Calculated properties

| Compound | Space group | Case | Theory | Formation enthalpy [eV per atom] | lab value |
|---|---|---|---|---|---|
| AuHgBiS₃ | Cc, No. 9 | - | r2SCAN+rVV10 | -0.2 | - |
| AcGe | Cmcm, No. 63 | - | r2SCAN | -0.8 | - |
| TaCo7P2 | I4/mmm | - | r2SCAN | -0.3 | - |
| Re₂Ba₃O₉ | R3̄m, No. 166 | - | PBE | -2.3 | - |
| LiNaGeO₃ | Cm, No. 8 | - | r2SCAN | -2.0 | - |
| Pt₃K₄Ge₅ | R3, No. 146 | nonmagnetic calculation | r2SCAN | -0.4 | - |
| AgTlRb₂S₂ | C2, No. 5 | - | r2SCAN | -0.8 | - |
| Be₃B₁₁C₂ | Cm, No. 8 | - | r2SCAN | -0.1 | - |
| LuCsTe₂ | I4/mcm, No. 140 | - | r2SCAN+rVV10 | -1.4 | - |
| Sn₃TlSrCs₃ | P2₁/m, No. 11 | - | r2SCAN | -0.4 | - |
| Th₆O₆Te₅Cl₂ | I4mm, No. 107 | - | r2SCAN+rVV10 | -3.0 | - |
| BeCo₆Re₆ | R3̄m, No. 166 | - | r2SCAN | 0.0 | - |
| NaSbTe₂ | R3̄m, No. 166 | - | r2SCAN | -0.5 | - |
| Be₄Rh₃ | C2/m, No. 12 | - | r2SCAN | -0.6 | - |
| ThNa₂N₂ | P3̄m1, No. 164 | - | r2SCAN | -0.9 | - |
| thortveitite-type Cr₂P₂O₇ | - | - | r2SCAN | -2.2 | - |
| MnLi₂F₄ | Pmn2₁, No. 31 | - | PBE | -2.6 | - |
| CoNa₂S₂ | Ibam, No. 72 | - | HSE06 | -1.1 | - |
| BiCaLi | F4̄3m, No. 216 | - | r2SCANh | -0.9 | - |
| RbOH | P4mm, No. 99 | - | r2SCAN+rVV10 | -1.4 | RbOH (P21/m): formation enthalpy -98.9 kcal/mol (298 K) |
| Ni6MnO7 | R-3m | - | r2SCAN+U | -1.3 | - |
| NbScMg₂O₆ | R3, No. 146 | - | r2SCANh | -3.2 | - |
| Rb₂Te | I4/mmm, No. 139 | - | PBE | -0.9 | - |
| HfPbTl₂S₄ | C2/c, No. 15 | - | r2SCAN+rVV10 | -1.1 | - |
| OH₂Br₂Cl | P1, No. 1 | - | optB86b-vdW | -0.5 | - |
| Al₂MgSe₄ | I4̄, No. 82 | - | HSEsol | -1.1 | - |
| V₂Li₃O₅ | P1̄, No. 2 | - | r2SCAN+U | -2.5 | - |
| InNi₂SbO₆ | R3, No. 146 | - | r2SCAN+U | -1.6 | - |
| ZrCoI₄Br₂ | C2/m, No. 12 | - | r2SCAN+U | -0.9 | - |
| TcSc | Pm3̄m, No. 221 | - | r2SCAN | 0.0 | - |
| Al₄IrNdSi₂ | P4/mmm, No. 123 | nonmagnetic calculation | PBE | -0.6 | - |
| Mg₃Ca₃Sb₄ | P3m1, No. 156 | - | r2SCAN | -0.9 | - |